Q: What does PBEsol + transition-state theory with r²SCAN vibrations give for zirconium monosilicide (space group Cmcm, orthorhombic) (stoichiometric compound) (remark: the same calculation in r2SCAN missed its lab check on diffusion in compounds; a lower path may exist)?
A: The Arrhenius activation energy at 300 °C of the net-transport (not tracer) diffusivity of Si (along a) is 5.91 eV, the log10 of the net-transport (not tracer) diffusivity of Si in cm²/s at 100 °C (along a) is -78.8, the log10 of the net-transport (not tracer) diffusivity of Si in cm²/s at 300 °C (along a) is -50.9 and the log10 of the net-transport (not tracer) diffusivity of Si in cm²/s at 400 °C (along a) is -43.2.

Q: What does r²SCAN + transition-state theory with r²SCAN vibrations give for titanium disilicide (space group Fddd, orthorhombic) (0.2 at.% excess Ti, axis setting a < b < c) (remark: this method missed its lab check on diffusion in compounds; leaves out a mechanism that could be faster; a lower path may exist)?
A: The Arrhenius activation energy at 300 °C of the net-transport (not tracer) diffusivity of Si (along a) is 2.09 eV, the log10 of the net-transport (not tracer) diffusivity of Si in cm²/s at 100 °C (along a) is -30.0, the log10 of the net-transport (not tracer) diffusivity of Si in cm²/s at 300 °C (along a) is -20.2, the log10 of the net-transport (not tracer) diffusivity of Si in cm²/s at 400 °C (along a) is -17.5, the prefactor of the net-transport (not tracer) diffusivity of Si (along a) is 0.01 cm²/s and the activation volume of the net-transport (not tracer) diffusivity of Si (along a) is 1.05 atomic volumes.

Task: estimate the PBEsol + transition-state theory with r²SCAN vibrations result for hafnium monosilicide (space group Pnma, orthorhombic) (stoichiometric compound) (remark: the same calculation in r2SCAN missed its lab check on diffusion in compounds; a lower path may exist).
Answer: Arrhenius activation energy at 300 °C of the net-transport (not tracer) diffusivity of Si (along c) 5.88 eV, log10 of the net-transport (not tracer) diffusivity of Si in cm²/s at 100 °C (along c) -79.3, log10 of the net-transport (not tracer) diffusivity of Si in cm²/s at 300 °C (along c) -51.6 and log10 of the net-transport (not tracer) diffusivity of Si in cm²/s at 400 °C (along c) -43.9